Calculated properties

crystal	system	method	remark	transition level below conduction band (+1/-1) [eV]	transition level above valence band (+1/-1) [eV]
nitrogen substituting for oxygen in amorphous InGaZnO$_4$ generated with a cooling rate of 270 K/ps	O site, original bond lengths 1.84 Å (Ga), 2.05 Å (Zn), 2.14 Å (In), 2.18 Å (Zn)	HISS	a learned potential made the glass; not checked against measurements, and a related check on crystals missed; one site in one model	1.71	1.54